With vdW-DF2, we obtain for acetic acid adsorbed on W(110), with half a layer of O in threefold hollows (2×1) (non-dissociative adsorption, θ = 0.88 nm⁻²) (remark: not checked against measurements) an electronic adsorption energy ΔE$_{ads}$, exothermic negative of -0.84 eV. With r2SCAN+rVV10, we obtain for OH on the bare p(2×2)-reconstructed Si(100) surface with buckled dimers (non-dissociative adsorption, θ = 0.85 nm⁻²) (remark: this method missed its lab check) an electronic adsorption energy ΔE$_{ads}$, exothermic negative of -4.53 eV.